crystal; case; functional; remark; ¹⁴N quadrupole coupling constant e²qQ/h [MHz]
2H-aluminum nitride; Ca_{Al}–Ti_{Al} center, charge -1, spin 1/2, about Cs symmetry, nucleus: N with 3 Al at 1.86 to 1.87 Å and 1 Ti at 2.05 Å, 2.05 Å from the atom with the most spin; PBEsol on HSE06 geometries; the sign means little, as η is near 1; 0.32